{"formula": "tetragonal PbSiTe4Tl2", "sg": "I-42m", "xc": "HSE06", "calculated direct band gap [eV]": 1.18}
{"formula": "α-Bi2Te3", "xc": "r²SCAN", "electron band mass [m_0]": 0.17, "expt.": "electron mass 0.58 m_e (tetradymite, density-of-states)"}